Calculated properties

formula  system  theory  remark  segregation energy from a substitutional site in bulk NiAl (negative if bound) [eV]
Sn substituting for Al at the Σ5 (310)[001] symmetric tilt grain boundary in NiAl with the CsCl structure  substituting for Al 1.3 Å from the boundary plane, one solute atom per 0.78 nm²  r²SCAN  not checked against measurements  -0.45